Computed values

B diffusion along the Σ7 (321)[-111] symmetric tilt grain boundary in fcc Ir
functional: DFT-r2SCAN
remark: this method missed its lab check
ΔE_sub of B relative to the most stable B state there: 0.96 eV
energy difference between interstitial B and the most stable state of B there: 0.00 eV